Calculated properties

When the IrO2/o-Hf0.5Zr0.5O2/IrO2 stack in short circuit ((001)-oriented Pca2_1 film, O-terminated (100) electrodes) (8 cation planes thick, ordered alloy, rutile IrO2 strained to fit the film, abrupt single-domain model, polarization counted from cubic fluorite, with 1/2 O removed for each outermost cation at its top interface, polarized toward the top interface) is calculated with LDA on r²SCAN+rVV10 geometries (remark: not checked against measurements; an electrode reconstructed; the film became distorted at an interface; the reference film became distorted at an interface), the shift of the top interface's electron barrier from the stoichiometric interface's is -0.02 eV.
When a short-circuited TiN(111)/Al0.67Sc0.33N(0001)/TiN(111) capacitor with a wurtzite film and Ti-terminated electrodes (8 cation planes thick, ordered alloy with zigzag chains of the rarer cation, rock-salt TiN strained to fit the film, single domain, with In in place of all the outermost cations at its top interface, polarized toward the top interface) is calculated with PBEsol on r²SCAN+rVV10 geometries (remark: not checked against measurements; the electrode is strained by up to 5.6%; an interface reacted), the shift of the top interface's electron barrier from the stoichiometric interface's is -0.64 eV.